When LiLuC2O6 in R-3 is calculated with MACE-MPA-0 (machine-learned potential), the elastic stiffness c44 is 16.18 GPa, the polycrystalline Poisson's ratio ν (Hill average) is 0.302, the longitudinal sound speed in the polycrystalline material is 4.510 km/s, the vt (polycrystal) is 2.403 km/s and the elastic Debye temperature θD is 363.3 K.
When TiBiS2 in P-6m2 (+1.8% shear strain between [11-20] and [0001]) is calculated with HSE06 (remark: without LO-TO splitting), the highest phonon wavenumber at q = 0 (without LO–TO splitting) is 408 cm^-1.
We ran rev-vdW-DF2 on SiC in P-6m2, No. 187 (uniaxial strain ε = -0.5% along [11-20]) and found that its lowest zone-center optical phonon frequency (negative if imaginary) is 64.11 cm^-1, its mean phonon thermal conductivity κph at a temperature of 300 K is 67.83 W/mK, its lattice thermal conductivity perpendicular to the c axis at 300 K is 99.66 W/mK, its κL,c(300 K) is 4.164 W/mK and its mean κ_lat of the monoisotopic crystal at T = 300 K is 69.10 W/mK. In the lab, unstrained SiC (4H, P63mc) shows a thermal conductivity of 345 W/(m K) (single crystal, along c, 300 K, semi-insulating). In the lab, unstrained SiC (6H, P63mc) shows a thermal conductivity of 5 W/(cm K) (300 K) and a thermal conductivity of 490 W/(m K) (single crystal, in the basal plane, 300 K, high purity).
When 2H-CuGaO2 in P63/mmc, No. 194 is calculated with r²SCAN, the formation energy per atom is -1.54 eV atom⁻¹.
When SrIrZn2 in R3m, No. 160 (-4.5% (0001) biaxial strain) is calculated with HSE06, the density of states within about 0.2 eV of the Fermi energy is 0.279 states/eV per atom, the average Fermi velocity is 5.525 10⁵ m/s, the strain-induced change in total energy is 62.54 meV per atom and the average of the two in-plane principal stresses (tension taken as positive) is -9.702 GPa.
When MgAlGaSnAs4 in I-4, No. 82 is calculated with PBEsol+D3(BJ), the volume is 24.4 Å³/atom.
When CsRbTe in F-43m is calculated with LDA, the volume is 50.4 Å³/atom.
We ran PBEsol on Li2CuPS4 in I-4, No. 82 and found that its elastic Debye temperature θD is 338.1 K.
When Ca2Al2S5 in Ima2, No. 46 is calculated with r²SCAN, the ρ is 2.569 g/cm3, the mean nearest-neighbor separation is 2.400 Å, the a is 16.80 Å, the b is 6.914 Å, the c-axis lattice parameter is 6.552 Å and the mean first-shell distance ⟨R⟩ for the S site is 2.340 Å.
We ran r²SCAN on SiO2 in Ibam (-2.4% biaxial strain in the (010) plane) and found that its lowest zone-center optical phonon frequency (negative if imaginary) is -72.21 cm^-1, its ⟨ε∞⟩ is 2.391 and its static refractive index n(0) averaged over directions is 1.546. Experimentally, unstrained SiO2 (amorphous) has a refractive index of 1.46 (infrared). Experimentally, unstrained SiO2 (phase not stated) has an electronic permittivity of 2.3 (from n squared).
We ran PET-OMat-S (machine-learned potential) on CaMg3H4N4 in P2, No. 3 and found that its formation energy per atom is -0.66 eV atom⁻¹.
When Hf2ZrSe2Te4 in P3m1, No. 156 (+1.6% strain along the [11-20] axis, no transverse cell relaxation) is calculated with r2SCAN+D3(BJ), the mean nearest-neighbor separation is 2.794 Å, the shortest Te–X distance (X in the first shell) is 2.868 Å and the d_max from Te to its first coordination shell is 2.925 Å.